La8Ga2Si in P-1
functional: HSE03
near-Fermi-level density of states (DOS, window half-width ≈ 0.4 eV): 0.881 states/eV per atom

hexagonal ScAu$_{5}$ intermetallic in P$\bar{6}$2m, hexagonal, Cd$_\text{Au}$ (next to 10 Au and 2 Sc), 1 in 30
functional: r2SCAN+SOC
near-Fermi-level density of states (DOS, window half-width ≈ 0.4 eV): 0.481 states/eV per atom